First-principles data

Formula, Theory, Remark, Result
monoclinic aluminum niobate (110)/cubic bismuth stannate (110) heterostructure, r2SCAN+rVV10 with HSE06 band edges, -, valence-band offset (AlNbO4 minus Bi2Sn2O7) -0.28 eV
"cubic cadmium telluride (110)/tetragonal HgCdTe2(100) [zincblende (110)] heterostructure, coincidence cell 4", HSE06, this method missed its lab check, valence-band offset (CdTe minus HgCdTe2) -0.25 eV; conduction-band offset (CdTe minus HgCdTe2) 0.59 eV
F-43m ZnS(110) on F-43m BeSe(110), r2SCAN+rVV10 with HSE06 band edges, -, valence-band offset (ZnS minus BeSe) -0.54 eV
F-43m CdS(110) on F-43m AlAs(110), r2SCAN+rVV10 with HSE06 band edges, -, valence-band offset (CdS minus AlAs) -1.03 eV